- Ti3O (Cmmm, No. 65): DFT (r2SCAN) lowest optical phonon frequency at Γ (imaginary shown as negative) 196.2 cm^-1, λ 0.272, electronic mean free path at room temperature 6.201 nm
- Ta4SiC2Sb (P-6m2, No. 187): SevenNet-l3i5 (machine-learned potential) lowest optical phonon frequency at Γ (imaginary shown as negative) 49.98 cm^-1
- LaZr2Ir2 (I4/mmm, No. 139): mBEEF density of states within about 0.2 eV of the Fermi energy 0.682 states/eV per atom
- MgCdZn2O4 (Cmmm, No. 65): DFT (PBEsol) (remark: doubtful) static dielectric constant 27.4
- NbSi5C6 (P3m1, No. 156): DFT (PBEsol) V/N 10.9 A^3/atom
- NiRh3Al8 (Pm-3m, No. 221): PBEsol+DMFT largest screened d-shell local moment in the paramagnetic phase 0.039 μ_B, maximum instantaneous local moment of a d shell 1.057 μ_B, mass enhancement m*/m 1.036
- ScPd2Mg2 (P-3m1): DFT-LDA V/N 18.5 A^3/atom
- NaRhF6 (R-3, No. 148), (0001)-plane biaxial strain: -2.4%: DFT (PBEsol) (remark: without LO-TO splitting) highest-frequency Γ mode without LO–TO splitting 643 cm^-1